[optB88-vdW//r2SCAN+rVV10] Cu(111) (clean surface), reaction Ru(EtCp)2 → C14H17Ru* + H* (by C-H scission; Ru(EtCp)2 = bis(ethylcyclopentadienyl)ruthenium) at a full inhibitor layer of HCOOH (bound by HCOOH → CHO2* + ½ H2; 6.7 per nm²), less one molecule per cell,, 1.48 nm² cell (remark: not checked against measurements; an unconfirmed saddle): transition-state energy (relative to the separated reactants) = 0.88 eV, activation barrier (from the adsorbed state) = 2.03 eV, shift of the transition-state energy by the inhibitor (inhibited less uninhibited surface, each at its best site) = 0.70 eV
[ωB97M-V//r2SCAN+rVV10] amorphous SiO2 surface with an OH density of 4.1 nm⁻², reaction [C2F3O2]* + MoO2Cl2 → Cl* + [C2F3O2]MoO2Cl at a full inhibitor layer of CF3COOH (bound by CF3COOH + OH* → C2O2F3* + H2O; 3.4 per nm²), less one molecule per cell,, 1.45 nm² cell (remark: not checked against measurements; an unconfirmed saddle; one patch of a glass that a learned potential made; the slab has a lower form): transition-state energy (relative to the separated reactants) = 0.78 eV, activation barrier (from the adsorbed state) = 1.54 eV
[r2SCAN+rVV10] TiN(100) (clean surface), reaction [C5H4N]* + Ru(EtCp)(dmpd) → dmpd* + [C5H4N]Ru(EtCp)* (Ru(EtCp)(dmpd) = (2,4-dimethylpentadienyl)(ethylcyclopentadienyl)ruthenium) at a full inhibitor layer of pyridine (bound by pyridine → C5H4N* + ½ H2; 4.5 per nm²), less one molecule per cell,, 1.78 nm² cell (remark: not checked against measurements; a structure isn't fully relaxed; from a constrained structure, not a true saddle): transition-state energy (relative to the separated reactants) = 6.21 eV
[optB88-vdW//r2SCAN+rVV10] bare Ru(0001), reaction Hf(NMe2)4 → C8H23HfN4* + H* (by C-H scission; Hf(NMe2)4 = tetrakis(dimethylamido)hafnium) at a full inhibitor layer of benzaldehyde (bound by benzaldehyde → C7H5O* + ½ H2; 2.5 per nm²), less one molecule per cell,, 1.57 nm² cell (remark: not checked against measurements): transition-state energy (relative to the separated reactants) = -0.14 eV, activation barrier (from the adsorbed state) = 0.87 eV, shift of the transition-state energy by the inhibitor (inhibited less uninhibited surface, each at its best site) = 2.58 eV, reaction energy (from the separated reactants to the adsorbed products) = -0.65 eV
[r2SCAN+rVV10] W(110) (clean surface), reaction Hf(OtBu)4 → Hf(OtBu)3* + OtBu* (Hf(OtBu)4 = tetrakis(tert-butoxo)hafnium) at a full inhibitor layer of acetic acid (bound by AcOH → C2H3O2* + ½ H2; 7.4 per nm²), 1.48 nm² cell (remark: not checked against measurements; a surface atom is drawn up, over an unknown barrier; from a constrained structure, not a true saddle; the inhibitors move aside, over an unknown barrier): transition-state energy (relative to the separated reactants) = 7.73 eV, activation barrier (from the adsorbed state) = 8.48 eV, shift of the transition-state energy by the inhibitor (inhibited less uninhibited surface, each at its best site) = 10.64 eV
[HSE06-D3(BJ)//r2SCAN+rVV10] amorphous Ta2O5 surface with an OH density of 4.7 nm⁻², reaction [C5H7O2]* + HfCl4 → Cl* + [C5H7O2]HfCl3* at a full inhibitor layer of acetylacetone (enol) (bound by Hacac + OH* → C5H7O2* + H2O; 3.1 per nm²), less one molecule per cell,, 1.27 nm² cell (remark: not checked against measurements; a higher saddle may lie on the way; from a constrained structure, not a true saddle; one patch of a glass that a learned potential made; the slab has a lower form): transition-state energy (relative to the separated reactants) = -1.05 eV, activation barrier (from the adsorbed state) = 1.68 eV
[rev-vdW-DF2 on r2SCAN+rVV10 geometries] phosphosilicate glass (P/Si molar ratio 0.125, simulated as Si32P4O74), reaction P-O + H2 → P-H + H-O of one molecule with one P-O bond, at one 1.57 Å bond picked as typical, with the attacked P bonded to 4 O, and the leaving O to 1 P and 1 Si at an angle of 153° to the bond (remark: barely checked against measurements; the glass is a bond-switching model; probably about 0.2 eV too low, to judge by coupled cluster on molecules; the highest of 2 saddles; the H passes by way of another atom; a higher saddle may lie on the way): transition-state energy (relative to the free gas and the empty glass) = 2.33 eV, activation barrier (from the molecule's lowest state beside the bond) = 2.47 eV
[r2SCAN+rVV10] amorphous Hf2Si2O5N2, reaction Si-N + NH3 → Si-NH2 + H-N of one molecule with one Si-N bond, lowest found in a search over such bonds (remark: barely checked against measurements; a learned potential made the glass; probably about 0.2 eV too low, to judge by coupled cluster on molecules; the search is unsure in glasses with a metal; a higher saddle may lie on the way): transition-state energy (relative to the free gas and the empty glass) = -0.18 eV